Compound & Symmetry & Functional & Result \\
\hline
VPdPt2 & P4/mmm & r2SCAN meta-GGA & Bader partial charge averaged over V sites 1.37 e; Bader partial charge averaged over Pd sites -0.20 e; Bader partial charge averaged over Pt sites -0.59 e \\
Ta2CoAs & P21/m & r2SCAN meta-GGA & Bader partial charge averaged over Ta sites 1.18 e; Bader partial charge averaged over Co sites -1.07 e; Bader partial charge averaged over As sites -1.30 e \\